DFT results

Crystal  Space group  Method  ΔH$_f$ [eV per atom]
Li2CuTaO4  P21/c  DFT (r2SCAN)  -2.35
KPdH4  Cmcm  r²SCAN+rVV10  -0.14
ScTaO2F4  Amm2  r²SCAN+rVV10  -3.69
AgBi$_2$O$_2$I$_3$  I4/mmm, #139  r²SCAN+rVV10  -0.86
SCl2  Aea2  r²SCAN+rVV10  -0.22
InBH4  F-43m  DFT (r2SCAN)  0.02
SbOBr  Ama2  r²SCAN+D4  -1.10
NbPO5  P2/m  DFT (r2SCAN)  -2.65
BaSmO(BO3)  P-6m2  DFT (PBEsol)  -3.06
Ti3RhH4  P4/mmm  DFT (r2SCAN)  -0.59
Ta2BCl2  P-3m1  DFT (r2SCAN)  -1.17
RbAlO$_2$  I-42d, #122  DFT (r2SCAN)  -2.79